First-principles data

DFT (r2SCAN) gives a-SiO₂/a-InGaZnO₄ interface with a nearby oxygen vacancy (0.7 Å into the a-InGaZnO₄ from interface 2) (remark: one site in one model; one charge is only metastable; the same calculation in HSE06 missed its lab check) a (0/-1) charge transition level above the VBM of amorphous InGaZnO₄ of 3.48 eV.